Calculated properties

With transition-state theory on optB88-vdW//r²SCAN+rVV10, we obtain for the reaction [C4H9S]* + MoO2Br2 → Br* + [C4H9S]MoO2Br at a full inhibitor layer of butanethiol (bound by BuSH → C4H9S* + ½ H2; 5.6 per nm²) on bare TiN(100) (1.78 nm² cell, gas at 10 Pa) (remark: not checked against measurements; from a constrained structure, not a true saddle; the reference layer relaxed to a lower form; the top may be a constrained point on the way into the layer; with estimated vibrations) a log10[k(400 °C)/s⁻¹] for the adsorbed precursor state reacting of -2.9. Calculations on ZrCl4 adsorbed on a full inhibitor layer of aniline (bound by aniline + OH* → C6H6N* + H2O; 4.2 per nm²), less one molecule per cell, on a-HfO2 (6.7 OH/nm²) (1.19 nm² supercell) with transition-state theory on optB88-vdW//r²SCAN+rVV10 (remark: not checked against measurements; one patch of a glass that a learned potential made; with estimated vibrations) yield a molecular desorption activation energy from the local Arrhenius slope at 250 °C of 1.64 eV, a log10 of the rate coefficient for molecular desorption in s⁻¹ at 150 °C of -1.4, a log10 of the rate coefficient for molecular desorption in s⁻¹ at 250 °C of 2.4 and a log10 of the rate coefficient for molecular desorption in s⁻¹ at 350 °C of 4.9. With RPBE//r²SCAN+rVV10, we obtain for tris(acetylacetonato)ruthenium adsorbed on bare W(110) (1.48 nm² cell) (remark: not checked against measurements; crowded by its periodic images; the adsorbed molecule has a nearly broken bond) a molecular adsorption energy (negative if bound) of -2.21 eV. Calculations on the reaction Hf(NMe2)4 → C8H23HfN4* + H* (by C-H scission; Hf(NMe2)4 = tetrakis(dimethylamido)hafnium) at a full inhibitor layer of CF3C2H4SH (bound by CF3C2H4SH → C3H4SF3* + ½ H2; 5.7 per nm²), less one molecule per cell, on clean Ru(0001) (1.57 nm² supercell) with r²SCAN+rVV10 (remark: an unconfirmed saddle; the reference layer relaxed to a lower form) yield a d(C–H) of the reacting pair at the TS of 1.76 Å, a d(H–Ru) of the reacting pair at the TS of 1.80 Å and a d(C–Ru) of the reacting pair at the TS of 3.45 Å. Calculations on Mo(CO)6 adsorbed on OCH3-terminated α-cristobalite SiO2(101) (4.9 OCH3/nm²) (surface cell area 1.63 nm², p = 10 Pa) with transition-state theory on r²SCAN+rVV10 (remark: not checked against measurements; a lower, reacted state exists) yield a log10 θ_mol,eq (fractional, non-reactive) at 250 °C of -8.9. With transition-state theory on r²SCAN+rVV10, we obtain for the reaction [CHO2]* + Ru(tmm)(CO)3 → [CHO2]Ru(tmm)(CO)2* + CO (Ru(tmm)(CO)3 = tricarbonyl(trimethylenemethane)ruthenium) at a full inhibitor layer of HCOOH (bound by HCOOH → CHO2* + ½ H2; 6.7 per nm²) on bare Cu(111) (1.48 nm² cell, gas at 10 Pa) (remark: not checked against measurements; an unconfirmed saddle; with estimated vibrations) a base-10 logarithm of the per-site net rate in s⁻¹ at 150 °C, assuming no competing reactions of -16.7, a base-10 logarithm of the per-site net rate in s⁻¹ at 250 °C, assuming no competing reactions of -13.7 and a base-10 logarithm of the per-site net rate in s⁻¹ at 350 °C, assuming no competing reactions of -11.7.